Computed values

compound; system; functional; remark; result
amorphous SiO2 surface with an OH density of 4.1 nm⁻²; "reaction Mo(CO)6 → Mo(CO)5* + CO at a full inhibitor layer of methanesulfonic acid (bound by MeSO3H + OH* → CH3SO3* + H2O; 3.4 per nm²), less one molecule per cell,, 1.45 nm² cell"; r2SCAN+rVV10; "not checked against measurements; one patch of a glass that a learned potential made; the slab has a lower form"; "transition-state energy (relative to the separated reactants) 0.62 eV; activation barrier (from the adsorbed state) 1.51 eV; shift of the transition-state energy by the inhibitor (inhibited less uninhibited surface, each at its best site) 0.25 eV; reaction energy (from the separated reactants to the adsorbed products) 0.52 eV; reaction energy (from the separated reactants to the separated products) 0.77 eV"
β-Si3N4(0001) surface terminated with 6.0 OH nm⁻² and 6.0 NH nm⁻²; "reaction O-H* + MoO2Cl2 → O-MoO2Cl* + HCl at a full inhibitor layer of bis(dimethylamino)dimethylsilane (bound by SiMe2(NMe2)2 + H* → SiC4H12N* + C2H7N; 2.0 per nm²), 1.50 nm² cell"; HSE06-D3(BJ)//r2SCAN+rVV10; "not checked against measurements; an unconfirmed saddle; the slab has a lower form"; "transition-state energy (relative to the separated reactants) 1.00 eV; activation barrier (from the adsorbed state) 1.67 eV"
clean (0001) facet of Ru; "reaction Hf(NMe2)4 → Hf(NMe2)4* (between the inhibitors; Hf(NMe2)4 = tetrakis(dimethylamido)hafnium) at a full inhibitor layer of 1,2,4-triazole (bound by triazole → C2H3N3*; 3.8 per nm²), less one molecule per cell,, 1.57 nm² cell"; rev-vdW-DF2//r2SCAN+rVV10; "not checked against measurements; the inhibitors move aside, over an unknown barrier; the top may be a constrained point on the way into the layer"; "transition-state energy (relative to the separated reactants) -0.54 eV; activation barrier (from the adsorbed state) 0.27 eV"